OFR2 gives CrZr2NbN4 in I-4m2, No. 119 (AFM stacking of FM (101) layers) (remark: doubtful: it includes the strain energy of another functional's geometry) a total energy with respect to the ferromagnetically initialized calculation of 64.01 meV per Cr atom.

DFT-LDA gives Sr2Cr2O5 in Pmmm (spins alternating (001) planes) a total energy with respect to the ferromagnetically initialized calculation of -116.3 meV per Cr atom.

mBEEF gives Hf3Cr2In3 in Immm (no spin) (remark: doubtful: it includes the strain energy of another functional's geometry) a total energy with respect to the ferromagnetically initialized calculation of 542.6 meV per Cr atom.

DFT (PBEsol) predicts that β-chromium phosphate in Cmcm, No. 63 (spin polarisation off) has a total energy with respect to the ferromagnetically initialized calculation of 1344 meV per Cr atom.

HSE06 hybrid DFT predicts that CsRbMgCrH6 in P3m1, No. 156 (spin polarisation off) (remark: doubtful: it includes the strain energy of another functional's geometry) has a total energy with respect to the ferromagnetically initialized calculation of 2429 meV per Cr atom.

DFT (PBEsol) predicts that RbMgCrCl6 in P312, No. 149 (spin polarisation off) has a total energy with respect to the ferromagnetically initialized calculation of 1846 meV per Cr atom.

MS-PBEl predicts that CrGeO3 in Pmma, No. 51 (AFM stacking of FM (100) layers) (remark: doubtful: it includes the strain energy of another functional's geometry) has a total energy with respect to the ferromagnetically initialized calculation of -58.94 meV per Cr atom.

HSE06 hybrid DFT predicts that CrGaBr2F in P4/mmm, No. 123 (AFM stacking of FM (110) layers) (remark: doubtful: it includes the strain energy of another functional's geometry) has a total energy with respect to the ferromagnetically initialized calculation of -22.98 meV per Cr atom.

r2SCAN meta-GGA predicts that Ca2CrO4 in I4/mmm, No. 139 (AFM stacking of FM (001) layers) (remark: doubtful: it includes the strain energy of another functional's geometry) has a total energy with respect to the ferromagnetically initialized calculation of -0.41 meV per Cr atom.

OFR2 predicts that ScCrO4 in I41/amd, No. 141 (AFM stacking of FM (001) layers) (remark: doubtful: it includes the strain energy of another functional's geometry) has a total energy with respect to the ferromagnetically initialized calculation of 35.98 meV per Cr atom.

rev-vdW-DF2 predicts that Cr3CP in Cmcm (no spin) (remark: doubtful: it includes the strain energy of another functional's geometry) has a total energy with respect to the ferromagnetically initialized calculation of 1.32 meV per Cr atom.

r2SCAN+rVV10 gives CrPd2O6 in C2/m, No. 12 (spin polarisation off) a total energy with respect to the ferromagnetically initialized calculation of 1161 meV per Cr atom.